PET-OMAD-S (machine-learned potential) run on rhombohedral Rh4As4Te3Se (R3) finished: average volume per atom = 19 Å³ per atom
MEAM (force field) run on tetragonal MnFe2Ni3 intermetallic (P4/mmm) finished: average volume per atom = 12 Å³ per atom
HSE06+D3 run on LaH2I (P-3m1) finished: average volume per atom = 21 Å³ per atom
PET-OMat-S (machine-learned potential) run on tetragonal U2Ni2In intermetallic (P4/mbm) finished: average volume per atom = 19 Å³ per atom